DFT results

Formula & System & Theory & Remark & in-plane IR intensity per cell (x + y) [km/mol] \\
\hline
amorphous SiO2 with 4.1 OH per nm² & band of the Si-O stretch of OH bonded to Si (mixed with the bend of OH bonded to Si; motion of the slab's own bonds; the 2nd highest in wavenumber of 3 such; one mode per cell) at the reacting site after the step O-H* + SiMe3Cl → O-SiMe3* + HCl, 1.5 nm² cell & PBEsol & not checked against measurements; one small patch, and a learned potential made the glass; the product may have lower forms; rough, from few k-points & 58 \\